Computed values

Crystal & Symmetry & System & Theory & Remark & Result \\
\hline
monoclinic C$_{3}$Cl$_{3}$N$_{3}$ & C2/c & at 8 GPa & HSE06+D3 & - & calculated energy gap 4.68 eV \\
tetragonal calcium squarate & I4$_{1}$/amd & +1.6% uniaxial strain along [100], other dimensions held & LAK & doubtful & m$_{h}$* (harmonic average over directions) 3.190 m0 \\
Ti5Al & P-62m & - & OFR2 & - & average volume per atom 16.6 A^3/atom \\
rhombohedral intermetallic Hf$_{2}$V$_{3}$Rh & R$\bar{3}$m & +1% biaxial strain in the (0001) plane & DFT (LDA) & - & density of states within about 0.2 eV of the Fermi energy 0.706 states/eV per atom \\
orthorhombic intermetallic Ta$_{5}$WMo$_{6}$ & Immm & - & DFT-r2SCAN & - & calculated energy gap 0.00 eV \\
cubic intermetallic TaCo$_{2}$Al & Fm$\bar{3}$m & +1% biaxial strain in the (001) plane, other dimensions held & PBEsol+DMFT & - & largest paramagnetic-state d-shell local moment at long times 0.514 μB; largest instantaneous d-electron local moment 1.464 μB; effective mass enhancement 1.931 \\
rhombohedral sodium scandium telluride NaScTe$_{2}$ & R$\bar{3}$m & - & MACE-MPA-0 (machine-learned potential) & - & elastic modulus C$_{44}$ 16.81 GPa; isotropic Poisson ratio (VRH) 0.232; longitudinal sound speed in the polycrystalline material 3.488 km s⁻¹; S-wave velocity of the polycrystalline material 2.061 km s⁻¹; Debye temperature Θ$_{D}$ from the average sound velocity 220.2 K \\
Ca2ZrSnO6 & Pmm2 & - & r2SCAN+rVV10 & - & CBM effective mass 0.42 m0 \\
orthorhombic titanium nickel germanide Ti$_{3}$Ni$_{4}$Ge$_{4}$ & Immm & +1% biaxial strain in the (001) plane & DFT-r2SCAN & - & density of states within about 0.4 eV of the Fermi energy 0.554 states/eV per atom; strain energy E$_{s}$ 2.512 meV atom⁻¹; average in-plane stress (tensile positive) 3.149 GPa \\
monoclinic intermetallic TiNiAl$_{6}$ & C2/m & - & DFT (LDA) & - & average volume per atom 14.2 A^3/atom \\
MnRhCoGe & F-43m & - & DFT (LDA) & - & density of states within about 0.2 eV of the Fermi energy 0.383 states/eV per atom; average v$_{F}$ 4.599 10⁵ m/s; DOS spin polarization near E$_{F}$ 33.37 %; isotropic shear modulus μ (Hill approximation) 78.97 GPa; aggregate Young's modulus Y (VRH) 213.2 GPa; elastic modulus C$_{11}$ 299.4 GPa \\
rhombohedral indium yttrium aluminum nitride InY$_{2}$Al$_{4}$N$_{7}$ & R3m & - & PET-MAD-S 1.6 (machine-learned potential) & - & formation energy -1.23 eV per atom \\
rhombohedral indium gallium nitride InGa$_{3}$N$_{4}$ & R3m & - & PET-OMAD-S (machine-learned potential) & - & formation energy -0.40 eV per atom \\
Mg4SSe3 & Pmm2 & - & BLYP+D3(BJ) & doubtful & m$_{h}$* (harmonic average over directions) 0.910 m0 \\
trigonal Pt$_{2}$NbSe$_{3}$Te$_{3}$ & P3m1 & - & rev-vdW-DF2 & - & density of states within about 0.2 eV of the Fermi energy 0.498 states/eV per atom \\
monoclinic barium yttrium nitride Ba$_{5}$YN$_{6}$ & C2/m & - & MACE-MPA-0 (machine-learned potential) & without LO-TO splitting & ω$_{max}$(Γ) 351 cm⁻¹ \\